DFT results

crystal  symmetry  system  method  result
Pt3Cu  I4/mmm  -  r²SCAN+rVV10  N(E) within ~0.2 eV of EF 1.182 states/eV per atom; average electron speed at the Fermi level 2.737 10⁵ m/s
Hf3SSeTe4  P3m1  -  BEEF-vdW  N(E) within ~0.2 eV of EF 0.198 states/eV per atom
Nb2W3Co4  P-3m1  -  HSE12s  N(E) within ~0.2 eV of EF 0.435 states/eV per atom; spin polarization ratio near the Fermi energy 14.59 %; largest local spin magnetic moment μ_spin 2.119 μ_B
B20 PtAl  P213  +1.6% biaxial strain in the (111) plane  WC  N(E) within ~0.2 eV of EF 0.217 states/eV per atom
CoSn  P2_1/m  -  DFT (r2SCAN)  N(E) within ~0.2 eV of EF 0.940 states/eV per atom; average electron speed at the Fermi level 2.557 10⁵ m/s
VCuAl2  P4/mmm  -  DFT-PBEsol  N(E) within ~0.2 eV of EF 0.409 states/eV per atom; average electron speed at the Fermi level 3.765 10⁵ m/s; G_Hill 90.27 GPa; isotropic Young's modulus in the Voigt–Reuss–Hill (VRH) scheme 224.1 GPa; c11 245.3 GPa; c12 89.79 GPa
TiPdNiAl  F-43m  -  M06-SX  N(E) within ~0.2 eV of EF 0.471 states/eV per atom
NbRuCo2  P4/mmm  +3% shear strain between [001] and [110]  DFT (r2SCAN)  N(E) within ~0.2 eV of EF 0.907 states/eV per atom; average electron speed at the Fermi level 3.541 10⁵ m/s; E_strain 6.249 meV atom⁻¹; shear stress τ 5.316 GPa
Ga3PSb2  P3m1  -  mBEEF  N(E) within ~0.2 eV of EF 0.028 states/eV per atom
Ge2Sn5Si  Cmm2  +1.5% biaxial strain in the (001) plane  DFT (LDA)  N(E) within ~0.2 eV of EF 0.127 states/eV per atom
Hf2MoIn  P4/mmm  -  DFT-PBEsol  N(E) within ~0.2 eV of EF 0.566 states/eV per atom; average electron speed at the Fermi level 4.271 10⁵ m/s; G_Hill 59.17 GPa; isotropic Young's modulus in the Voigt–Reuss–Hill (VRH) scheme 154.7 GPa; c11 222.6 GPa; c12 101.7 GPa
NaBaTi2O6  P4/mmm  -  hybrid DFT (HSE06)  N(E) within ~0.2 eV of EF 0.370 states/eV per atom